Calculated properties

formula & space group & case & method & remark & result \\
\hline
NaHgCdF6 & Pc & - & DFT-r2SCAN & - & net spin moment 0.00 Bohr magnetons per atom \\
RbAuP & Cmce & 197Au Mössbauer spectrum & r2SCAN+rVV10 & - & quadrupolar splitting for Au -7.58 mm/s; Vzz at the Au nucleus -70.3 ×10²¹ V/m²; η of the EFG at Au 0.31 \\
Au1 Mg1 Sc2 & P4/mmm & Mössbauer hyperfine parameters of 197Au & DFT-r2SCAN & - & quadrupolar splitting for Au -1.53 mm/s; Vzz at the Au nucleus -14.5 ×10²¹ V/m²; η of the EFG at Au 0.00 \\
LaPt4Ge12 & Im-3 & - & DFT-r2SCAN & - & Vzz at the Pt nucleus 6.34 ×10²¹ V/m²; η of the EFG at Pt 0.00 \\
Mn1 Si1 Zr1 & Pnma & - & r2SCAN+SOC & - & magnetocrystalline anisotropy constant 0.045 MJ/m³; magnetocrystalline anisotropy (MCA) 0.014 meV per magnetic atom \\
Ga4 Ir1 Ru1 Sc2 & Amm2 & - & DFT-r2SCAN & - & magnitude of CQ(Ir) 366 MHz; highest-frequency Ir NQR line 186 MHz \\
Eu1 Si2 Zn2 & I4/mmm & - & r2SCAN+U & - & asymptotic Curie temperature 11 K \\
C11H9CuIN3O & P-1 & electron carriers & r2SCAN+SOC & The undoped crystal's own electrons and holes change the coefficient by 10 μV/K or more up to 10¹⁸ per cm³ at 900 K, and the second set's often at heavier doping and lower temperature too. Those values hang on the gap, and on giving electrons and holes the same relaxation time. r2SCAN usually makes a gap too narrow. HSE06 gives these bands a gap of 2.62 eV & Seebeck coefficient (1e+21 cm⁻³ doping, 300 K) -72 uV/K \\
B2 S4 Sr1 & P21/c & - & DFT-r2SCAN & - & polaron-renormalised hole mass 2.9 m₀ \\
Ce3 K3 Pu1 S8 & R-3m & - & r2SCAN+rVV10 & - & Vzz at the K nucleus -1.34 ×10²¹ V/m²; η of the EFG at K 0.30; magnitude of CQ(K) 1.96 MHz; highest-frequency K NQR line 0.993 MHz \\
Au2 Fe1 Sc3 & P4/mmm & - & DFT-r2SCAN & - & ⟨μ_spin(Fe)⟩ including induced moments 1.18 μB \\
B2 Fe1 Y1 & Pnma & - & r2SCAN+SOC & - & magnetocrystalline anisotropy constant 0.069 MJ/m³; magnetocrystalline anisotropy (MCA) 0.020 meV per magnetic atom \\
Co1 F2 O2 & P2/c & - & r2SCAN+U+rVV10 & - & Co magnetic moment 2.65 μB; F magnetic moment 0.09 μB \\
Ba1 Co1 Ge2 Ir1 & I-4m2 & Mössbauer hyperfine parameters of 193Ir & DFT-r2SCAN & - & quadrupolar splitting for Ir 1.60 mm/s; Vzz at the Ir nucleus 10.3 ×10²¹ V/m²; η of the EFG at Ir 0.09 \\
Ag1 Cr1 Ti1 & P4/nmm & - & r2SCAN+SOC & - & magnetocrystalline anisotropy constant -0.10 MJ/m³; magnetocrystalline anisotropy (MCA) -0.029 meV per magnetic atom \\
AgIn2AsS2 & I-4m2 & As on S's site & DD-RSH-CAM & - & acceptor ionization energy (0/−) 0.92 eV; (0/−) defect level below the bottom of the conduction band 0.08 eV \\